Li2AgCd (F-43m) by DFT-PBEsol -> lowest Γ-point phonon frequency excluding acoustic modes (imaginary reported as negative) 124.6 1/cm
CoC2N2S2, 2D sheet, +6% in-plane uniaxial strain perpendicular to the shortest lattice vector, other dimensions fixed by MACE-MPA-0 (machine-learned potential) -> lowest Γ-point phonon frequency excluding acoustic modes (imaginary reported as negative) 146.6 1/cm
hexagonal-diamond Ge (P6_3/mmc), sheared by +1.2% between the [11-20] and [0001] axes by DFT-r2SCAN -> lowest Γ-point phonon frequency excluding acoustic modes (imaginary reported as negative) 54.98 1/cm
HgZnS2 (P3m1), +0.8% uniaxial strain along [0001] by PW91 -> lowest Γ-point phonon frequency excluding acoustic modes (imaginary reported as negative) 33.21 1/cm
trigonal ordered In0.5Ga0.5Sb (P3m1), under biaxial strain of -3% in the (0001) plane, other dimensions fixed by DFT (LDA) -> lowest Γ-point phonon frequency excluding acoustic modes (imaginary reported as negative) 25.88 1/cm
tetragonal ordered NaTa0.5Nb0.5O3 (P4/mmm) by MACE-MPA-0+D3(BJ) (machine-learned potential) -> lowest Γ-point phonon frequency excluding acoustic modes (imaginary reported as negative) -134.6 1/cm
rhombohedral AgAlTe2 (R-3m), at the lattice parameters of AuAlTe2 by PET-MAD-S 1.6 (machine-learned potential) -> lowest Γ-point phonon frequency excluding acoustic modes (imaginary reported as negative) 66.73 1/cm
half-Heusler MgNiBi by CHGNet 0.3.0 (machine-learned potential) -> lowest Γ-point phonon frequency excluding acoustic modes (imaginary reported as negative) 82.26 1/cm
cubic LaAl2 (Fd-3m), at the lattice parameters of ScAl2 by DFT-PBEsol -> lowest Γ-point phonon frequency excluding acoustic modes (imaginary reported as negative) 127.9 1/cm
monoclinic ordered Si0.5Ge0.5 (P2_1/m) by DFT-PBE -> lowest Γ-point phonon frequency excluding acoustic modes (imaginary reported as negative) 79.96 1/cm
monoclinic TiNb2TaC4 (P2/m) by DFT-PBEsol -> lowest Γ-point phonon frequency excluding acoustic modes (imaginary reported as negative) 132.4 1/cm
ScAlN2 (P4/mmm), -0.8% biaxial strain in the (110) plane by DFT-PBEsol -> lowest Γ-point phonon frequency excluding acoustic modes (imaginary reported as negative) 179.0 1/cm
orthorhombic Ca2TiSnO6 (Amm2) by DFT-PBE -> lowest Γ-point phonon frequency excluding acoustic modes (imaginary reported as negative) -35.53 1/cm, one-third of the trace of the high-frequency dielectric tensor 4.194
tetragonal CdO (P4/nmm) by DFT (LDA) -> lowest Γ-point phonon frequency excluding acoustic modes (imaginary reported as negative) -204.7 1/cm
trigonal YbCrMnBi2 (P3m1) by PET-OMat-S (machine-learned potential) (remark: doubtful: it relaxed to a cell whose proportions differ from the given one's by over 8%) -> lowest Γ-point phonon frequency excluding acoustic modes (imaginary reported as negative) 51.53 1/cm
Sc3YAlN5 (R3m) by DFT-PBE -> lowest Γ-point phonon frequency excluding acoustic modes (imaginary reported as negative) 109.1 1/cm
LuNi2Si2 (I4/mmm), -3% biaxial strain in the (001) plane by DFT-PBEsol -> lowest Γ-point phonon frequency excluding acoustic modes (imaginary reported as negative) 147.1 1/cm
trigonal WSiC2 (P3m1), under biaxial strain of +2.25% in the (0001) plane, other dimensions fixed by PET-OMat-S (machine-learned potential) -> lowest Γ-point phonon frequency excluding acoustic modes (imaginary reported as negative) 139.8 1/cm
tetragonal Sr2ZrPbO6 (P4/mmm) by SevenNet-0 (machine-learned potential) -> lowest Γ-point phonon frequency excluding acoustic modes (imaginary reported as negative) -92.07 1/cm
ordered GaTe0.5Se0.5, 2D sheet by PET-OMat-S (machine-learned potential) -> lowest Γ-point phonon frequency excluding acoustic modes (imaginary reported as negative) 47.63 1/cm
Hg4Zn4S7Se (P3m1), -1.5% uniaxial strain along [0001] by DFT-PBE -> lowest Γ-point phonon frequency excluding acoustic modes (imaginary reported as negative) 17.28 1/cm
Cu5Hg (P3m1) by PET-OMAD-S (machine-learned potential) -> lowest Γ-point phonon frequency excluding acoustic modes (imaginary reported as negative) 22.49 1/cm
Sn4C3Ge (P-4m2) by PBE+D3(BJ) -> lowest Γ-point phonon frequency excluding acoustic modes (imaginary reported as negative) 53.26 1/cm
rhombohedral In2CTe (R3m), -2% (0001) biaxial strain by MACE-MPA-0 (machine-learned potential) -> lowest Γ-point phonon frequency excluding acoustic modes (imaginary reported as negative) 46.45 1/cm
orthorhombic Ni4O5 (Cmcm) by MACE-MPA-0 (machine-learned potential) -> lowest Γ-point phonon frequency excluding acoustic modes (imaginary reported as negative) 59.61 1/cm
tetragonal chalcocite (Cu2S) by PET-OMat-S (machine-learned potential) -> lowest Γ-point phonon frequency excluding acoustic modes (imaginary reported as negative) 46.99 1/cm
orthorhombic ZrTaSiGe (Pmm2) by PET-OMAD-S (machine-learned potential) -> lowest Γ-point phonon frequency excluding acoustic modes (imaginary reported as negative) 54.01 1/cm
cubic RhAl3 (Pm-3m) by DFT-PBE -> lowest Γ-point phonon frequency excluding acoustic modes (imaginary reported as negative) 126.3 1/cm
trigonal Mg3MnZn2O6 (P3m1) by MACE-MPA-0 (machine-learned potential) (remark: not the ground state) -> lowest Γ-point phonon frequency excluding acoustic modes (imaginary reported as negative) 55.93 1/cm
cubic Cs4ZnCl6 (Im-3m), under an applied pressure of 4.5 GPa by DFT-PBEsol -> lowest Γ-point phonon frequency excluding acoustic modes (imaginary reported as negative) 13.12 1/cm, one-third of the trace of the high-frequency dielectric tensor 2.842
TaNiSi (F-43m) by PET-OMat-S (machine-learned potential) -> lowest Γ-point phonon frequency excluding acoustic modes (imaginary reported as negative) 229.4 1/cm
V4CN3 (Cmmm) by DFT (LDA) -> lowest Γ-point phonon frequency excluding acoustic modes (imaginary reported as negative) 117.6 1/cm